Simulation summary

At the RPBE//rev-vdW-DF2 level, Cl adlayer on the Mo(321) surface (1.11 nm² cell) (remark: the surface itself rearranges; a forced packing, past saturation) shows a ΔE$_{f}$ per adsorbate at 14.4 nm^-2 vs. Cl$_{2}$(g), mean of -1.42 eV.
At the LAK on r2SCAN geometries level, an In atom (bonded to 5 O; 3.93 Å from the defect) at interstitial H (charge -1; as a hydroxyl; nearest metals Zn at 2.5 Å, In at 2.6 Å, In at 2.6 Å, In at 3.0 Å and In at 3.3 Å) in amorphous In-Ga-Zn oxide (In:Ga:Zn = 10:1:1) (remark: such values missed their lab check, which had only other elements; a learned potential made the glass; it may ionize in a larger cell; metals trap two of the electrons, and in HSE06 such forms are almost never as stable as charge +1) shows a nuclear quadrupole interaction constant C_Q(¹¹⁵In) of 144 MHz.
According to HSE06 hybrid DFT, Al on Hf's site in monoclinic HfO2 [P21/c] (charge 0, spin 1/2, about C1 symmetry, nucleus: Hf with 7 O at 2.04 to 2.29 Å, 2.29 Å from the atom with the most spin) (remark: a lower, rearranged state exists) has an atomic spin population (Voronoi partitioning) of -0.011 electrons, a site-projected net spin of p character (PAW sphere) of -0.001 electrons and an integrated d spin density inside the atomic PAW sphere of -0.010 electrons.
At the transition-state theory on rev-vdW-DF2//r2SCAN+rVV10 (no better than guessing on published processes) level, the initial uptake of bis(ethylcyclopentadienyl)ruthenium after the inhibitor butanal (100 Pa; a full layer wherever it stays) on bare W(110) versus methylated amorphous SiO$_{2}$ (SiOCH model) with 2.8 Si-CH$_{3}$ per nm² and 1.4 OH per nm² (precursor at 10 Pa) (remark: this method missed its lab check on sticking probabilities; first steps on ideal surfaces, not a film's selectivity; one patch of a glass that a learned potential made; the slab may have a lower form; this approach missed its lab check on selectivity; uptake on SiOCH may be too high; uptake on W(110) may be too high) shows a log10 of the uptake rate ratio of W(110) to SiOCH at 250 °C of -1.7 and a log10 of the uptake rate ratio of W(110) to SiOCH at 350 °C of -2.2.
According to PBEsol on r2SCAN+rVV10 geometries, a polar o-phase (Pca21) ZrO$_{2}$ (101) film with 8 layers of metal ions and vacuum on both sides (polar axis c, at +1.5% biaxial strain, bare) (remark: not checked against measurements; includes the effect of the field from its faces' net charge; it may have no barrier to the lower form; only metastable) has a surface excess energy per unit area, averaged over both sides and referenced to the equally strained crystal of 1.716 J m-2 and an energy difference ΔE relative to the undeformed monoclinic (P21/c) bulk crystal of 584.9 meV per cation.
According to HSE06 on r2SCAN geometries, an In atom (bonded to 5 O at 2.04 to 2.22 Å) in amorphous oxide with a metal composition of In:Ga:Zn = 2:1:1 (defect-free, quenched sample 2) (remark: such values missed their lab check, which had only other elements; a learned potential made the glass) has a nuclear quadrupole interaction constant C_Q(¹¹⁵In) of 270 MHz.
At the DD-PBE0 on HSE06 geometries level, carbon replacing oxygen in sapphire (aluminium oxide) (charge 0, spin 1, about C2 symmetry, nucleus: O with 4 Al at 1.85 to 1.98 Å, 2.72 Å from the atom with the most spin, mean of 2 alike) shows a ¹⁷O A$_{iso}$ of -5.50 MHz, an axial component of the ¹⁷O hyperfine tensor, (A∥ − A$_{iso}$)/2 of -2.58 MHz, an eQV_zz/h at the ¹⁷O nucleus of 2.61 MHz and an atomic spin population (Voronoi partitioning) of 0.028 electrons.
According to CCSD(T)//PBE0-D3(BJ), the gas-phase reaction Ag(iPr-amd) + H2O → Ag(OH) + HiPr-amd (iPr-amd: N,N'-diisopropylacetamidinato) (remark: not checked against measurements; the saddle lies below the separated products; the reactants first form a complex; the barrier from the reactants' complex may be much higher) has a ΔH‡ (298 K), one step, relative to separated reactants of -57.2 kJ mol⁻¹.